1T-PtSe2 (space group P-3m1) was studied in HSE06+D3(BJ), where its density of states within about 0.4 eV of the Fermi level equals 0.132 states/eV per atom.

Within hybrid DFT (HSE06), a neutral Sb interstitial in Ti2SbS (space group R3m) (52-atom cell) is found to have a density of states within about 0.4 eV of the Fermi level of 0.564 states/eV per atom.

Within MS-PBEl, ScTi2Ga4 (space group I4/mmm) is found to have a density of states within about 0.4 eV of the Fermi level of 0.757 states/eV per atom.

Sn_Al (site 1 of 3) in AgAl5 (space group P4/mmm) (1 out of 20) was studied in DFT (PBEsol) (remark: doubtful), where its density of states within about 0.4 eV of the Fermi level equals 0.357 states/eV per atom.

Within DFT-LDA, Ge_Si (site 4 of 7) in Si6C (space group I-4m2) (8.33% Ge doping) is found to have a density of states within about 0.4 eV of the Fermi level of 0.061 states/eV per atom.

La2TiIr3Si4 (space group C222) was studied in hybrid DFT (HSE06), where its density of states within about 0.4 eV of the Fermi level equals 0.513 states/eV per atom.

Within r2SCAN+rVV10, I_Te (site 1 of 2) in Sc4SiTe3 (space group I4/mmm) (1 out of 15) is found to have a density of states within about 0.4 eV of the Fermi level of 0.468 states/eV per atom.

Within DFT (r2SCAN), Mn3NiP4 (space group Pm) is found to have a density of states within about 0.4 eV of the Fermi level of 0.397 states/eV per atom.

Mg2PdIn (space group P4/mmm) was studied in hybrid DFT (HSE06), where its density of states within about 0.4 eV of the Fermi level equals 0.256 states/eV per atom.

Cr_Si in CaF2-type CoSi2 (1 out of 16) was studied in DFT (r2SCAN), where its density of states within about 0.4 eV of the Fermi level equals 0.352 states/eV per atom.

SrZn2In (space group R3m) was studied in DFT (PBEsol), where its density of states within about 0.4 eV of the Fermi level equals 0.481 states/eV per atom.

PtAu5Zn2 (space group Pm) (close dopant pair) was studied in DFT (PBEsol), where its density of states within about 0.4 eV of the Fermi level equals 0.335 states/eV per atom.

Within TPSS, Cu4SnSb (space group F-43m) is found to have a density of states within about 0.4 eV of the Fermi level of 0.328 states/eV per atom.

Within TPSS, In6P2As3Sb (space group P2/m) is found to have a density of states within about 0.4 eV of the Fermi level of 0.467 states/eV per atom.

A neutral Au vacancy (site 3 of 3) in Sr2Au3Ag (space group Cm) (24-atom cell) was studied in DFT (PBEsol), where its density of states within about 0.4 eV of the Fermi level equals 0.335 states/eV per atom.

Within BEEF-vdW, Hg_Al in Ti2Co4GaAl (space group P4/mmm) (1 out of 4) is found to have a density of states within about 0.4 eV of the Fermi level of 0.547 states/eV per atom, a spin polarisation near the Fermi level of 49.22 %, a net spin moment of the cell of 7.041 μB and a largest spin moment on one atom of 0.583 μB.

WMoRuNi (space group Pmm2) was studied in hybrid DFT (HSE06), where its density of states within about 0.4 eV of the Fermi level equals 0.695 states/eV per atom.

Within DFT (r2SCAN), Pd4Ni5 (space group I4/mmm) is found to have a density of states within about 0.4 eV of the Fermi level of 1.066 states/eV per atom, a spin polarisation near the Fermi level of -75.11 % and a largest spin moment on one atom of 0.933 μB.

Within MS-B86bl, a neutral Ga interstitial in Ba2AgGa4Ge3 (space group P-4m2) (30-atom cell) is found to have a density of states within about 0.4 eV of the Fermi level of 0.341 states/eV per atom.

Within BLYP, Bi substituting for Ir in Ba2IrGaN (space group P4/mmm) (1 in 6) is found to have a density of states within about 0.4 eV of the Fermi level of 0.635 states/eV per atom.

Within r2SCAN-L, MnFe5Co6 (space group Immm) is found to have a density of states within about 0.4 eV of the Fermi level of 0.502 states/eV per atom, a spin polarisation near the Fermi level of -42.82 % and a largest spin moment on one atom of 3.361 μB.

Within hybrid DFT (HSE06), Ca_Gd in C15 GdNi2 (12.5% Ca doping) is found to have a density of states within about 0.4 eV of the Fermi level of 0.453 states/eV per atom, a spin polarisation near the Fermi level of 44.94 %, a net spin moment of the cell of 48.09 μB and a largest spin moment on one atom of 7.400 μB.

Within rVV10, neutral Vac_Se (site 9 of 9) in Hf4TaSSe9 (space group P1) (30-atom simulation cell) is found to have a density of states within about 0.4 eV of the Fermi level of 0.293 states/eV per atom.

Within EV93, neutral Ga_Al in ScTiCu4GaAl (space group P4/mmm) (32-atom simulation cell) is found to have a density of states within about 0.4 eV of the Fermi level of 0.318 states/eV per atom.